Computed values

Ta2Mo4RuIr (Pmmm) by DFT (PBEsol) => mean atomic volume 15.6 Å³/atom
tetragonal As<sub>2</sub>Cu<sub>4</sub>Sr (P4<sub>2</sub>/mnm), V<sub>Cu</sub><sup>0</sup> defect, vs. pure elements, 28 atoms/cell by r2SCAN+SOC (remark: doubtful: it includes the strain energy of another functional's geometry) => formation enthalpy 0.43 eV